Calculated properties

- the reactant complex of the gas-phase oxidative addition Rh(acac)(CO) + NH3 → RhH(acac)(NH2)(CO), singlet; acac: acetylacetonate: PBE0-D3(BJ)//ωB97X-D3(BJ) (remark: not checked against measurements) enthalpy at 298 K relative to the separated reactants -160.6 kJ/mol
- the product complex of the gas-phase ligand exchange SiH2I2 + AlH3 → SiH3I + AlH2I, singlet: ωB97M-V//ωB97X-D3(BJ) (remark: not checked against measurements) enthalpy at 298 K relative to the separated reactants -111.5 kJ/mol
- an intermediate of the gas-phase ligand exchange MoI4 + BH3 → MoHI3 + BH2I, triplet, with both the old and the new bonds: PW6B95-D3(BJ)//ωB97X-D3(BJ) (ωB97X-V for some structures) (remark: not checked against measurements) enthalpy at 298 K relative to the separated reactants -87.3 kJ/mol
- reactant complex of the gas-phase abstraction Ni(tmeda)Cl2 + H → Ni(CH3N(CH3)CH2CHN(CH3)CH3)Cl2 + H2, doublet; tmeda: tetramethylethylenediamine: ωB97M-V//ωB97X-D3(BJ) (remark: not checked against measurements) enthalpy at 298 K relative to the separated reactants -101.6 kJ/mol
- reactant complex of the gas-phase reaction Hf(CH3)2Cp2 + Si(O)(OSiH3)2 → Hf(OSi(OSiH3)2(cyclo[CHCHCHCHCH]))(CH3)2Cp, singlet; second reactant: a molecular model of a silanone, which is an Si=O; surface modeled: silica: PW6B95-D3(BJ)//ωB97X-D3(BJ) (remark: not checked against measurements) enthalpy at 298 K relative to the separated reactants -44.8 kJ/mol
- reactant complex of the gas-phase reaction HfCpCl3 + cyclo[OSiH2OSiH2] → Hf(OSiH2OSiH2(cyclo[CHCHCHCHCH]))Cl3, singlet; second reactant: a molecular model of a siloxane ring of two Si; surface modeled: silica: PW6B95-D3(BJ)//ωB97X-D3(BJ) (remark: not checked against measurements) enthalpy at 298 K relative to the separated reactants -76.4 kJ/mol
- reactant complex of the gas-phase reaction Si(CH3)3(NHSi(CH3)3) + Si(NH2)4 → Si(CH3)3(NHSi(NH2)3) + Si(CH3)3(NH2), singlet; second reactant: a molecular model of an amino group; surface modeled: silicon nitride: r²SCAN-D4//ωB97X-D3(BJ) (remark: not checked against measurements) enthalpy at 298 K relative to the separated reactants -28.0 kJ/mol
- reactant complex of the gas-phase reaction MoH2Cp2 + C6H5OH → MoH(OC6H5)Cp2 + H2, singlet; second reactant: a molecular model of a phenolic hydroxyl; surface modeled: an oxidised carbon mask, or a resist: ωB97M-V//ωB97X-D3(BJ) (remark: not checked against measurements) enthalpy at 298 K relative to the separated reactants -37.2 kJ/mol
- reactant complex of the gas-phase reaction HfCp2Cl2 + SiH(NH2)3 → HfHCp2Cl + SiCl(NH2)3, singlet; second reactant: a molecular model of a hydride on nitride; surface modeled: silicon nitride: ωB97M-V//ωB97X-D3(BJ) (remark: not checked against measurements) enthalpy at 298 K relative to the separated reactants -27.8 kJ/mol
- product adduct in the gas-phase ligand-exchange reaction of GaF$_3$ with Zn(C$_2$H$_5$)$_2$ to give Ga(C$_2$H$_5$)F$_2$ and Zn(C$_2$H$_5$)F, spin multiplicity 1: PW6B95-D3(BJ)//ωB97X-D3(BJ) (remark: not checked against measurements) enthalpy at 298 K relative to the separated reactants -218.1 kJ/mol
- reactant complex of the gas-phase protolysis Ru(dmpd)2 + HCOOH → Ru(HCOO)(dmpd) + Hdmpd, singlet; Hdmpd: 2,4-dimethyl-1,3-pentadiene, dmpd: 2,4-dimethylpentadienyl: r²SCAN-D4//ωB97X-D3(BJ) (remark: not checked against measurements) enthalpy at 298 K relative to the separated reactants -34.9 kJ/mol
- the reactant complex of the gas-phase insertion WH2Cp2 + SiH2 → WH(SiH3)Cp2, singlet: ωB97M-V//ωB97X-D3(BJ) (remark: not checked against measurements) enthalpy at 298 K relative to the separated reactants -96.5 kJ/mol
- reactant adduct in the vapor-phase ligand-exchange step VCl$_4$ + Al(CH$_3$)$_3$ → V(CH$_3$)Cl$_3$ + Al(CH$_3$)$_2$Cl, doublet state: PBE0-D3(BJ)//ωB97X-D3(BJ) (remark: not checked against measurements) enthalpy at 298 K relative to the separated reactants -23.9 kJ/mol
- reactant complex of the gas-phase reaction Hf(CH3O)3Cp + HOSiH2OSiH2OH → Hf(OSiH2OSiH2OH)(CH3O)2Cp + CH3OH, singlet; path: direct proton transfer from the second OH; second reactant: a molecular model of a pair of neighbouring silanols; surface modeled: silica: r²SCAN-D4//ωB97X-D3(BJ) (remark: not checked against measurements) enthalpy at 298 K relative to the separated reactants -68.3 kJ/mol
- reactant complex of the gas-phase insertion MoH2Cp2 + SiF2 → MoH(SiHF2)Cp2, spin multiplicity 1: ωB97M-V//ωB97X-D3(BJ) (remark: not checked against measurements) enthalpy at 298 K relative to the separated reactants -45.9 kJ/mol
- product complex of the gas-phase abstraction Rh(acac)(cod) + OH → Rh(cyclo[CH2CH2CHCHCH2CHCHCH])(acac) + H2O, doublet; acac: acetylacetonate, cod: 1,5-cyclooctadiene: PBE0-D3(BJ)//ωB97X-D3(BJ) (remark: not checked against measurements) enthalpy at 298 K relative to the separated reactants -130.0 kJ/mol
- reactant complex of the gas-phase protolysis Rh(Me-amd)(CO)2 + HCl → RhCl(CO)2 + HMe-amd, singlet; HMe-amd: N,N'-dimethylacetamidine, Me-amd: N,N'-dimethylacetamidinate: PBE0-D3(BJ)//ωB97X-D3(BJ) (remark: not checked against measurements) enthalpy at 298 K relative to the separated reactants -36.2 kJ/mol
- intermediate of the gas-phase reaction Hf(CH3O)3Cp + Si(NH2)4 → Hf(CH3O)2(NH2)Cp + Si(NH2)3(OCH3), singlet, with both the old and the new bonds; second reactant: a molecular model of an amino group; surface modeled: silicon nitride: PBE0-D3(BJ)//ωB97X-D3(BJ) (remark: not checked against measurements) enthalpy at 298 K relative to the separated reactants -53.3 kJ/mol
- the reactant complex of the gas-phase abstraction NbF5 + H → NbF4 + HF, doublet: PBE0-D3(BJ)//ωB97X-D3(BJ) (remark: not checked against measurements) enthalpy at 298 K relative to the separated reactants -0.5 kJ/mol
- reactant complex of the gas-phase abstraction Ir(acac)(CO)2 + H → Ir(CH3C(O)CHC(CH2)O)(CO)2 + H2, doublet; acac: acetylacetonate: ωB97M-V//ωB97X-D3(BJ) (remark: not checked against measurements) enthalpy at 298 K relative to the separated reactants -118.6 kJ/mol
- the reactant complex of the gas-phase ligand exchange IrF6 + Al(CH3)3 → Ir(CH3)F5 + Al(CH3)2F, quartet: r²SCAN-D4//ωB97X-D3(BJ) (remark: not checked against measurements; strong spin-orbit coupling is left out) enthalpy at 298 K relative to the separated reactants -158.4 kJ/mol
- the reactant complex of the gas-phase reaction Al(CH3CH(CH3)O)(CH3)2 + SiCl(OSiH3)3 → Al(CH3)2Cl + Si(OSiH3)3(OCH(CH3)2), singlet; second reactant: a molecular model of a chloride; surface modeled: silica: ωB97M-V//ωB97X-D3(BJ) (remark: not checked against measurements) enthalpy at 298 K relative to the separated reactants -106.4 kJ/mol
- product adduct in the gas-phase ligand-exchange reaction of ZrF$_4$ with Si$_2$H$_6$ to give ZrHF$_3$ and SiH$_3$SiH$_2$F, spin multiplicity 1: ωB97M-V//ωB97X-D3(BJ) (remark: not checked against measurements) enthalpy at 298 K relative to the separated reactants 57.2 kJ/mol
- product complex of the gas-phase reaction Si(OCH3)3(CH2CH2CH3) + Si(OH)(OSiH3)3 → Si(OCH3)2(CH2CH2CH3)(OSi(OSiH3)3) + CH3OH, singlet; second reactant: a molecular model of a lone silanol; surface modeled: silica: r²SCAN-D4//ωB97X-D3(BJ) (remark: not checked against measurements) enthalpy at 298 K relative to the separated reactants -69.0 kJ/mol
- the reactant complex of the gas-phase reaction Ru(dmbd)(CO)2 + C6H5OH → RuH(OC6H5)(dmbd)(CO)2, singlet; second reactant: a molecular model of a phenolic hydroxyl; surface modeled: an oxidised carbon mask, or a resist; dmbd: 2,3-dimethylbutadiene: PW6B95-D3(BJ)//ωB97X-D3(BJ) (remark: not checked against measurements) enthalpy at 298 K relative to the separated reactants -64.1 kJ/mol
- pre-reaction complex of the gas-phase oxidative addition RhCl(CO)$_2$ + CH$_3$OH → RhH(CH$_3$O)Cl(CO)$_2$, spin multiplicity 1: r²SCAN-D4//ωB97X-D3(BJ) (remark: not checked against measurements) enthalpy at 298 K relative to the separated reactants -120.3 kJ/mol
- reactant complex of the gas-phase ligand exchange Ti(N(CH3)2)4 + Al(CH3)3 → Ti(N(CH3)2)3(CH3) + Al(N(CH3)2)(CH3)2, spin multiplicity 1: r²SCAN-D4//ωB97X-D3(BJ) (remark: not checked against measurements) enthalpy at 298 K relative to the separated reactants -95.6 kJ/mol
- reactant complex of the gas-phase protolysis Co(acac)2 + N2H4 → Co(NH2NH)(acac) + Hacac, quartet; Hacac: acetylacetone (enol), acac: acetylacetonate: PW6B95-D3(BJ)//ωB97X-D3(BJ) (remark: not checked against measurements) enthalpy at 298 K relative to the separated reactants -41.3 kJ/mol
- the product complex of the gas-phase ligand exchange AlH(CH3)2 + SiCl4 → AlH(CH3)Cl + SiCl3CH3, singlet: r²SCAN-D4//ωB97X-D3(BJ) (remark: not checked against measurements) enthalpy at 298 K relative to the separated reactants -131.8 kJ/mol
- the reactant complex of the gas-phase abstraction CuCl + H → Cu + HCl, doublet: PBE0-D3(BJ)//ωB97X-D3(BJ) (remark: not checked against measurements) enthalpy at 298 K relative to the separated reactants -124.0 kJ/mol
- pre-reaction complex of the gas-phase protolysis In(CH$_3$)$_3$ + HCOOH → In(HCOO)(CH$_3$)$_2$ + CH$_4$, spin multiplicity 1: r²SCAN-D4//ωB97X-D3(BJ) (remark: not checked against measurements) enthalpy at 298 K relative to the separated reactants -52.2 kJ/mol
- oxidative-addition intermediate in the homogeneous gas reaction between Mo(CO)5 and SiH4 that produces MoH(SiH3)(CO)5, singlet spin state, old bonds retained alongside the new: PBE0-D3(BJ)//ωB97X-D3(BJ) (remark: not checked against measurements) enthalpy at 298 K relative to the separated reactants -79.4 kJ/mol